Calculated properties

rev-vdW-DF2 with spin-orbit coupling run on bilayer of GaSe-type GaInSe2 (Se-In-Ga-Se from the bottom) on GaSe-type GaInSe2 (Se-Ga-In-Se from the bottom) in AbbA BccB stacking, stacking order: bottom → top, anions: uppercase (remark: not checked against measurements) finished: highest valence-band energy minus the top-side vacuum energy, at 0.19 of the way from the Γ point to the K point = -5.655 eV, fraction of the VBM state localized on layer 1 from the bottom = 50 %, fraction of the VBM state localized on layer 2 from the bottom = 50 %, energy of the conduction band bottom at the zone centre with the top-side vacuum level set to zero = -4.721 eV, layer 1 contribution to the CBM (layers counted from the bottom) = 50 %, layer 2 contribution to the CBM (layers counted from the bottom) = 50 %
PBEsol run on α-cristobalite SiO2(101) surface with 4.9 single silanol groups per nm², band of the Si-O stretch of OH bonded to Si (mixed with the motion of the slab's own bonds; the highest in wavenumber of 3 such; one mode per cell) at the reacting site after the step O-H* + SiPh(OMe)3 → O-SiPh(OMe)2* + MeOH, 1.6 nm² supercell (remark: not checked against measurements; another conformer than in r2SCAN+rVV10; the product may have lower forms) finished: infrared intensity I_⊥ (per cell, field perpendicular to the surface plane) = 15 km/mol
DD-PBE0 on HSE06 geometries run on 3C-SiC, substitutional Be on the Si site (Be_Si), 3C polytype, charge 0, spin 1, about C2v symmetry, nucleus: C with 4 Si at 1.89 to 1.90 Å, 3.0 Å from the atom with the most spin, mean of 2 alike finished: isotropic HFCC for ¹³C = 4.93 MHz, b(¹³C) (where A∥ = a + 2b) = 2.77 MHz, ∫(ρ↑ − ρ↓) dV over the atom's Voronoi cell = 0.050 electrons
HSE06 run on rutile TiO2 in P42/mnm, Pd on Ti's site, charge +2, spin 1, about Cs symmetry, nucleus: Ti with 6 O at 1.82 to 2.18 Å, 2.18 Å from the atom with the most spin, mean of 2 alike (remark: hardly checked against measurements for such a metal; a lower, rearranged state exists) finished: ⁴⁷Ti principal hyperfine coupling constant (smallest in magnitude) = 1.07 MHz, ⁴⁷Ti hyperfine matrix eigenvalue with the second-largest absolute value = 1.19 MHz, ⁴⁷Ti principal hyperfine coupling constant (largest in magnitude) = 1.22 MHz, core contribution to A_iso(⁴⁷Ti) = -0.41 MHz
RPBE on rescaled r2SCAN geometries run on TaC in Fm-3m, Ar at an interstitial site (Ar_i), alternative low-energy site, Ar kicks out a host C atom and occupies its site, coordinated by 6 Ta and 6 C, 0.40 Å from the nearest ideal C position, with host C displaced off-lattice (remark: not checked against measurements; the small cell strains the interstitial, raising its energy) finished: site energy relative to the r2SCAN minimum, Ar surrounded by 6 C and 6 Ta with displaced host C, ZPE-uncorrected = 0.03 eV
r2SCAN run on amorphous oxide of Ga and Zn in the atomic ratio 1:1, O atom (bonded to 4 Zn; 3.97 Å from the defect) at interstitial H (charge -1; as H on metal; nearest metals Zn at 1.7 Å, Zn at 1.8 Å, Ga at 3.0 Å, Ga at 3.1 Å and Ga at 3.1 Å) (remark: such values missed their lab check; a learned potential made the glass; usually not the lowest form at this charge) finished: nuclear quadrupole coupling constant C_Q of ¹⁷O = -2.37 MHz, EFG asymmetry parameter η = 0.70
r2SCAN run on Al3Nb in I4/mmm, D0₂₂ structure, equibiaxial tension in (110), normal direction relaxed (remark: past the first instability in r2SCAN) finished: length of the most stretched Al–Al bond at 14% biaxial strain = 3.089 angstrom, length of the most stretched Al–Al bond at 16% biaxial strain = 3.143 angstrom, length of the most stretched Al–Al bond at 18% biaxial strain = 3.197 angstrom, length of the most stretched Al–Al bond at 20% biaxial strain = 3.252 angstrom, length of the most stretched Al–Al bond at 22% biaxial strain = 3.306 angstrom, length of the most stretched Al–Al bond at 24% biaxial strain = 3.360 angstrom
r2SCAN on HSE06 geometries run on m-HfO2, substitutional Nb on the Hf site complexed with substitutional Lu on the Hf site (Nb_Hf–Lu_Hf), charge +1, spin 1/2, about C1 symmetry, nucleus: Lu with 7 O at 2.15 to 2.33 Å, part of the defect, 2.33 Å from the atom with the most spin finished: ∫(ρ↑ − ρ↓) dV over the atom's Voronoi cell = 0.004 electrons
transition-state theory on rev-vdW-DF2//r2SCAN+rVV10 run on otherwise H-saturated Ge(001)(2×1), reaction SiHCl3(g) → SiCl3* + H* (dissociative adsorption; SiCl3 goes to the Sn atom and H to the Ge atom) at the two atoms of one dimer (bare Ge and bare Sn), surface cell area 2.56 nm² (remark: r2SCAN+rVV10 missed its lab check on barriers) finished: base-10 logarithm of the per-site rate (s⁻¹, per free site) of barrier crossing from the gas at 1 Torr and 300 °C = -3.1, base-10 logarithm of the per-site rate (s⁻¹, per free site) of barrier crossing from the gas at 1 Torr and 400 °C = -2.4, base-10 logarithm of the per-site rate (s⁻¹, per free site) of barrier crossing from the gas at 1 Torr and 500 °C = -1.9, log10 of the rate constant in s⁻¹ from the adsorbed state at 300 °C = 4.8, log10 of the rate constant in s⁻¹ from the adsorbed state at 400 °C = 5.9, log10 of the rate constant in s⁻¹ from the adsorbed state at 500 °C = 6.6
HSE06 ΔSCF on r2SCAN+rVV10 geometries run on bare (0001)-oriented slab of hexagonal La2O3, F atom (in ClF; bonded to Cl) of reacted ClF3 (split into ClF (on La) and 2 × F (on La)), adsorbate coverage of 0.83 per nm² (remark: not checked against measurements; other products may be lower; a little less sure, as it converged slowly) finished: F 1s CLS relative to gas-phase ClF3 (F bonded to Cl, averaged over 3 atoms) = -3.10 eV
PBEsol ΔSCF on r2SCAN+rVV10 geometries run on Si0.5Ge0.5(100)(2×1) surface with one hydrogen atom bonded to each end of every dimer, C atom (in C4H12NSi; bonded to 2 H, N and C; one of 2 alike) of the adsorbed product of the step Si-H* + SiH2(NEt2)2 → Si-SiH2(NEt2)* + HNEt2, adsorbate coverage of 0.82 per nm² (remark: its lab check passed, but had no case like this; one random arrangement of the alloy; the product may have lower forms) finished: E_B(C 1s) (adsorbate-free surface E_vac = 0, calibrated to one experimental line) = 290.49 eV
HSE06 on r2SCAN+rVV10 geometries run on orthorhombic (oIII, Pca2_1) ZrO2 with 3.12% of its oxygen sites left vacant without charge compensation, film normal (111), 0% biaxial strain, Zr32O62 supercell, collective polarization reversal by polar-spacer layer role swap finished: computed band-gap energy (at the transition state) = 1.98 eV
optB88-vdW//rev-vdW-DF2 run on atomic C adsorbate on Si-terminated t-WSi2(112) with 14.5 preadsorbed Si/nm², 1.24 nm² surface supercell (remark: the same calculation in rev-vdW-DF2 missed its lab check on clean surfaces; the search may have missed a lower arrangement of the layer) finished: reaction energy of formation from gaseous CH4 and gaseous H2 = 0.78 eV
HISS run on diamond cubic Si in Fd-3m, Sn on Si's site next to interstitial F, net spin 1 μB at charge 0 and 0 μB at charge -1, in a metastable form at charge 0 (remark: one charge is never the lowest (negative U); from an extrapolated curve; such barriers missed their lab check, and real ones can be far lower) finished: classical hole capture barrier at charge -1 from the configuration coordinate diagram = 0.06 eV
HSE06 ΔSCF run on SiO2 on Si(111), O atom (bonded to 2 Si at 1.63 to 1.66 Å with an angle of 137°; 3.3 Å from the defect's centre; 0.8 Å into the amorphous SiO2 from the interface) at interstitial H (charge 0; spin moment 1 μB; 2.0 Å into the amorphous SiO2 from the interface) in a stack (remark: atoms' shifts narrowly missed their lab check; one small model of the interface; the mean of any spin-split line; a bond of the stack has broken) finished: XPS binding-energy shift of O 1s from the same atom's defect-free value = 0.01 eV
binary-encounter-Bethe (BEB) theory on G0W0 levels//ωB97X-D3(BJ) run on gaseous TaCl2(OH), name: dichloro(hydroxo)tantalum (remark: not checked against measurements; a ground state's spin is unsure; spin-contaminated) finished: peak total electron-impact ionisation cross-section = 14.3 Å², electron ionization (EI) cross-section peak energy = 68 eV